First-principles data

Q: What does MACE-MPA-0 (machine-learned potential) give for VCo₃ (space group I4/mmm, tetragonal)?
A: The ΔE_f is -0.13 eV atom⁻¹.

Task: estimate the PBEsol result for Ca₂Bi₂S₇ (space group Imma, orthorhombic).
Answer: atomic volume 24.5 A^3/atom

Q: What does r2SCAN+D3(BJ) give for Sb₆S₄Se₂Te₃ (space group Cm, monoclinic) (remark: doubtful: it includes the strain energy of another functional's geometry)?
A: The ΔE_f is -0.24 eV atom⁻¹.

Q: What does PET-OMat-S (machine-learned potential) give for HgZn₄S₃Se₂ (space group Imm2, orthorhombic) (-2.4% biaxial strain in the (100) plane)?
A: The strain energy E_s is 9.341 meV atom⁻¹ and the direction-averaged in-plane stress σ_ip (positive for tension) is -2.762 GPa.

Q: What does PBEsol give for LuFeGe₂ (space group Cmcm, orthorhombic) (on the lattice of YFeGe2)?
A: The mean NN distance is 2.463 Å and the average of the 15 shortest interatomic distances from the Lu site is 3.148 Å.

Q: What does TM give for 4H(b)-TaSe₂ (-2.4% biaxial strain in the (10-10) plane)?
A: The density of states within about 0.4 eV of the Fermi energy is 0.537 states/eV per atom.

Q: What does r2SCAN give for Pb2HgS2Te (space group I-4m2)?
A: The hole eff. mass (directional harmonic avg.) is 0.561 m_0.

Task: estimate the HSE06 result for Ga₅Al₃P₈ (space group Amm2, orthorhombic).
Answer: longest Ga bond length in the first coordination shell 2.370 Å

Q: What does PBEsol give for CaCoIn (space group Pnma, orthorhombic) (at 1.5 GPa)?
A: The theoretical VBM–CBM gap is 0.00 eV.

Q: What does r2SCAN give for Pt₄CoCuAl₆ (space group I4/mmm, tetragonal) (-1% biaxial strain in the (001) plane)?
A: The atomic volume is 13.6 A^3/atom.

Task: estimate the MACE-MPA-0 (machine-learned potential) result for Cd2GeO4 (space group I-42d).
Answer: ΔE_f -1.50 eV atom⁻¹

Q: What does LDA give for NaNbS₂ (space group P6̄m2, hexagonal)?
A: The hole eff. mass (directional harmonic avg.) is 0.647 m_0.